At the r2SCAN+rVV10 level, a Cl atom (bonded to B) of intact adsorbed BCl3 on bare m-HfO2(-111) surface (surface concentration Γ = 0.76 nm⁻²) shows a bond length Cl-B of 1.80 Å and a height above the adsorbate-free surface's top heavy atom of 2.6 Å.
According to r2SCAN+rVV10, a Cl atom (bonded to B, and to Zn of the surface) of intact adsorbed BCl3 on clean surface of InGaZnO4 in the amorphous phase (surface concentration Γ = 0.86 nm⁻²) (remark: one small patch, and a learned potential made the glass; partly dissociated, with a bond stretched by over 18%; at best metastable, as a reacted form is lower) has a bond length Cl-B of 1.91 Å, a bond length Cl-Zn (to the surface) of 2.59 Å and a height above the adsorbate-free surface's top heavy atom of -0.9 Å.
At the r2SCAN+rVV10 level, a Cl atom (in BCl2; bonded to B; one of 2 alike) of reacted BCl3 (split into CH3BCl2 (with CH3 from the slab, with no bond to the surface) and Cl (on Si)) on TMS-functionalized α-cristobalite SiO2(101) with 2.4 O-TMS and 2.4 OH per nm² (surface concentration Γ = 0.61 nm⁻²) (remark: one of several forms of this termination; other products may be lower) shows a bond length Cl-B of 1.76 Å and a height above the adsorbate-free surface's top heavy atom of 1.4 Å.
At the r2SCAN+rVV10 level, a Cl atom (bonded to B, and to 2 Ru of the surface) of intact adsorbed BCl3 on Ru(0001) surface with a 1/4 ML p(2×2) oxygen adlayer in hcp hollow sites (surface concentration Γ = 0.99 nm⁻²) (remark: at best metastable, as a reacted form is lower) shows a bond length Cl-B of 1.99 Å, a shortest bond length Cl-Ru (to the surface) of 2.52 Å, a longest bond length Cl-Ru (to the surface) of 2.66 Å and a height above the adsorbate-free surface's top heavy atom of 1.1 Å.
At the r2SCAN+rVV10 level, a Cl atom (in BCl2; bonded to B, and to Rh of the surface; one of 2 alike) of reacted BCl3 (split into BCl2 (on Rh) and Cl (on Rh)) on clean (111) surface of rhodium (surface concentration Γ = 1.01 nm⁻²) (remark: other products may be lower) shows a bond length Cl-B of 1.84 Å, a bond length Cl-Rh (to the surface) of 2.63 Å and a height above the adsorbate-free surface's top heavy atom of 2.6 Å.
At the r2SCAN+rVV10 level, a Cl atom (in BClH2N; bonded to B) of the adsorbed product of the step N-BCl2* + NH3 → N-BCl(NH2)* + HCl (earlier: BCl3 binds at N-H and loses Cl as HCl) on β-Si3N4 (0001) with surface densities of 6.0 nm⁻² for NH2 and 6.0 nm⁻² for NH (surface concentration Γ = 0.67 nm⁻²) (remark: the product may have lower forms) shows a bond length Cl-B of 1.82 Å and a height above the adsorbate-free surface's top heavy atom of 2.5 Å.
According to r2SCAN+rVV10, a Cl atom (bonded to B, and to Mo of the surface; one of 3 alike) of intact adsorbed BCl3 on bare Mo(110) (coverage 0.89 per nm²) (remark: at best metastable, as a reacted form is lower) has a bond length Cl-B of 1.88 Å, a bond length Cl-Mo (to the surface) of 2.55 Å and a height above the adsorbate-free surface's top heavy atom of 2.6 Å.